First-principles data

| compound | symmetry | method | root-mean-square displacement of Ag along one axis at 298 K by r2SCAN with dispersion forces [Å] |
|---|---|---|---|
| Ag3Te2 (silver telluride) | P-421m, #113 | r²SCAN+rVV10, harmonic | 0.1437 |
| Ag2HgGeTeS3 | Cm, #8 | r²SCAN+rVV10, harmonic | 0.2044 |